{"formula": "potassium thallium iodide (KTlI2)", "sg": "R-3m", "case": "(11-20) facet, 4.9 Å thin film", "xc": "r2SCAN+SOC", "remark": "doubtful: it includes the strain energy of another functional's geometry", "specific surface energy [J/m²]": 0.14}
{"formula": "barium indium phosphide (BaInP)", "sg": "Pnma", "case": "(100) facet, 11.4 Å thin film", "xc": "r2SCAN+SOC", "remark": "doubtful: it includes the strain energy of another functional's geometry", "specific surface energy [J/m²]": 0.81}